Simulation summary

* *CH3C(C)C(CH2)CH3 + *O → *CH3C(C)C(CH)CH3 + *OH on Ru(0001): harmonic transition-state theory on r2SCAN+rVV10//rev-vdW-DF2 (remark: the same calculation in rev-vdW-DF2 missed its lab check on barriers) log10 of the site-normalized forward rate constant in s⁻¹ at unit coverages, 200 °C -1.5, log10 of the site-normalized forward rate constant in s⁻¹ at unit coverages, 300 °C 1.2, log10 of the site-normalized forward rate constant in s⁻¹ at unit coverages, 400 °C 3.0, 300 °C reverse rate constant per site at unit coverages, log10(k/s⁻¹) 1.9
* bond scission of adsorbed CH3C(CH2)O that gives CH3CCH2* and O* on molybdenum (110): harmonic transition-state theory on RPBE//rev-vdW-DF2 base-10 logarithm of the forward reaction rate constant in s⁻¹ at 200 °C 6.4, base-10 logarithm of the forward reaction rate constant in s⁻¹ at 300 °C 7.6, base-10 logarithm of the forward reaction rate constant in s⁻¹ at 400 °C 8.5, 300 °C reverse rate constant per site at unit coverages, log10(k/s⁻¹) -5.5